First-principles data

a-HfO2 with a surface OH coverage of 6.7 per nm², HfCl4 adsorbed on a full inhibitor layer of trimethoxy(phenyl)silane (bound by SiPh(OMe)3 + H* → SiC8H11O2* + CH4O; 2.5 per nm²), less one molecule per cell,, 1.19 nm² supercell / r²SCAN+rVV10 (remark: one patch of a glass that a learned potential made; the reference layer relaxed to a lower form) / shortest distance from the molecule's Cl to the surface's Hf 2.59 Å / shortest distance from the molecule's Hf to the surface's O 2.06 Å / height of the precursor's Hf relative to the undisturbed layer's topmost non-H atom -4.3 Å / net Bader charge of the adsorbed molecule -0.16 e